First-principles data

In5PSb4 (R3m), -3% biaxial strain in the (0001) plane | r²SCAN | lowest ω_opt(Γ) (< 0 if imaginary) 25.85 cm^-1
Ga2Se5 (I4/m) | PET-MAD-S 1.6+D3(BJ) (machine-learned potential) | enthalpy of formation -0.5 eV atom⁻¹
Rb2SnCl4Br2 (I4/mmm) | PBEsol | volume per atom 30 Å³ per atom
Ca4Nb2S9 (P63/m) | PBEsol | electron band mass 0.67 m₀
K2InLiTeSe (I212121) | AM05 | calculated minimum direct band gap 0.396 eV
Cs2Al2P2S (C2/m), +1% biaxial strain in the (001) plane | r²SCAN | strain energy per atom 1.420 meV/atom | average in-plane normal stress (+ tensile, − compressive) 0.800 GPa
InBr2I (C2/m) | LDA | volume per atom 32 Å³ per atom
YTiInGa (F-43m), on the lattice of YScInGa | HSE06 | magnetic moment per atom 0.5 Bohr magnetons per atom
Sc6ZnGeN8 (P-42m) | vdW-DF2 | volume per atom 15 Å³ per atom
Pb6STe5 (C2/m) | MACE-MPA-0 (machine-learned potential) | enthalpy of formation -0.4 eV atom⁻¹
chalcopyrite AgGaSe2 (I-42d) | DD-r2SCANH | calculated VBM–CBM gap 1.6 eV; vs experiment: band gap 1.8 eV (chalcopyrite, 298 K, direct)
Nb4Mn (I4/m) | HISS | calculated VBM–CBM gap 0.0 eV